crystal; symmetry; system; theory; remark; result
MgMoO4; Cmcm; neutral copper interstitial (Cu_i), 36-atom supercell; BEEF-vdW; -; "net spin magnetisation per cell 1 μB; largest local magnetic moment (spin contribution) 0.672 μB"
CrAsTe; Pca21; (100) surface, 6.3 Å film; DFT-HSE06; -; calculated E_gap 0.80 eV
CaSc2In3; P4/mmm; calcium-site lanthanum (La_Ca), substituted fraction x = 1/4; BEEF-vdW; doubtful: it includes the strain energy of another functional's geometry; substitutional energy -0.23 eV
AgS2; Pa-3; neutral missing silver atom (v_Ag), 24-atom supercell; DFT-PBEsol; -; electronic DOS in a window of about ±0.4 eV centered on the Fermi energy 0.438 states/eV per atom
Mg5Zn(10-10) surface; R32; film thickness 9.2 Å; DFT (LDA); -; work function φ 3.81 eV
TiTaWAl; -; (110)-oriented film, approx. thickness 12 Å, Cu instead of the outermost Al; DFT-HSE06; -; work function φ 4.65 eV
LaIr2Ga2; P4/nmm; -; DFT-PBEsol; -; V/N 18.7 Å^3/atom
Y2CoS2Te2O14; P-1; yttrium-site lanthanum (La_Y), substituted fraction x = 1/4; DFT-HSE06; -; "calculated largest gap near EF 4.651 eV; calculated E_gap (HOMO-LUMO) 4.651 eV; net spin magnetisation per cell 6 μB; largest local magnetic moment (spin contribution) 2.698 μB"
RbCrCl3(110) surface; C2/c; film thickness 12.0 Å; r2SCAN+rVV10; not the ground state; net spin moment 0.80 μ_B/atom
ScZrIn(10-10) surface; P6_3/mmc; film thickness 8.6 Å; HSEsol+SOC; -; work function φ 3.70 eV
La2AsSe; I4_1/amd; -; r2SCAN+SOC; -; electronic DOS in a window of about ±0.2 eV centered on the Fermi energy 0.397 states/eV per atom
HfZr4C5; I4/mmm; neutral native carbon interstitial (C_i), 50 atoms per supercell, pure elements as reference; DFT-PBEsol; -; defect formation energy 3.53 eV